Simulation summary

Compound & Functional & Stark difference dipole [D] \\
\hline
hBN:C [C_B at (0,0), (0,1), (1,1) + C_N at (0,0), (1,0), (1,1), strain (−1%, −1%)] & r²SCAN Berry phase and orbital centroids & 14.0 \\